* Pd8GaSn2 in Immm: DFT-r2SCAN calculated band-gap energy (incl. SOC) 0.00 eV
* Cu2AgAu in Fm-3m: DFT-r2SCAN calculated band-gap energy (incl. SOC) 0.00 eV
* BaAuGa3 in Cmcm: DFT-r2SCAN calculated band-gap energy (incl. SOC) 0.00 eV
* KPdNpSe3 in Cmcm: r2SCAN+rVV10 calculated band-gap energy (incl. SOC) 0.00 eV
* PdSbTe in P21/c: DFT-HSE06 calculated band-gap energy (incl. SOC) 0.00 eV [measured: PdSbTe (cobaltite type): band gap = 0 eV (a metal, no gap)]
* ZrAuInGa in Pmmm: DFT-r2SCAN calculated band-gap energy (incl. SOC) 0.00 eV
* ScHf2Mn9 in P1: DFT-r2SCAN calculated band-gap energy (incl. SOC) 0.00 eV
* CaMgPt4 in F-43m: DFT-r2SCAN calculated band-gap energy (incl. SOC) 0.00 eV
* HfPd8Zn2 in C2/m: DFT-r2SCAN calculated band-gap energy (incl. SOC) 0.00 eV
* CaIrZnAl in Cmc21: DFT-r2SCAN calculated band-gap energy (incl. SOC) 0.00 eV
* La5Co2Te in I4/mcm: DFT-r2SCAN calculated band-gap energy (incl. SOC) 0.00 eV
* CaMg3Au in P21/m: DFT-r2SCAN calculated band-gap energy (incl. SOC) 0.00 eV